Simulation summary

Task: estimate the DFT (r2SCAN) result for MgZn2-type CsNa2.
Answer: volume-normalised absorption cross-section of a small spherical particle in water over 400–700 nm 103 μm²/μm³ and volume-normalised absorption cross-section of a small spherical particle in water over 700–1350 nm 12 μm²/μm³

Task: estimate the r2SCAN+rVV10 result for La4SiTeS2 in P2/m.
Answer: volume-normalised absorption cross-section of a small spherical particle in water over 400–700 nm 18 μm²/μm³ and volume-normalised absorption cross-section of a small spherical particle in water over 700–1350 nm 15 μm²/μm³

Q: What does DFT (r2SCAN) give for MgAu6Ge in P4/mmm?
A: The volume-normalised absorption cross-section of a small spherical particle in water over 400–700 nm is 20 μm²/μm³ and the volume-normalised absorption cross-section of a small spherical particle in water over 700–1350 nm is 3.0 μm²/μm³.

Q: What does DFT (r2SCAN) give for ErPdAl in Pnma?
A: The volume-normalised absorption cross-section of a small spherical particle in water over 400–700 nm is 20 μm²/μm³ and the volume-normalised absorption cross-section of a small spherical particle in water over 700–1350 nm is 4.5 μm²/μm³.